Calculated properties

When orthorhombic TbPtC2 (space group Amm2) is calculated with DFT (PBEsol), the enthalpy of formation is -0.3 eV atom⁻¹.

When hexagonal La3RhCd3Sn2 (space group P-62m) is calculated with r2SCAN meta-GGA, the enthalpy of formation is -0.7 eV atom⁻¹.

When tetragonal BeCu2GeTe4 (space group I-4) is calculated with DFT (PBEsol), the enthalpy of formation is -0.1 eV atom⁻¹.

We ran DFT-LDA on tetragonal ordered InP0.875Sb0.125 (space group P-4m2) and found that its enthalpy of formation is -0.2 eV atom⁻¹.